Task: estimate the DFT (r2SCAN) result for hexagonal Hf₅PdSn₃ [P6₃/mcm].
Answer: occupation n_5d per Hf atom 3.1, centre of gravity of the occupied Hf 5d states with respect to the Fermi energy -2.05 eV, occupation n_4d per Pd atom 9.2, centre of gravity of the occupied Pd 4d states with respect to the Fermi energy -3.87 eV, occupation n_5s per Sn atom 1.3 and centre of gravity of the occupied Sn 5s states with respect to the Fermi energy -8.07 eV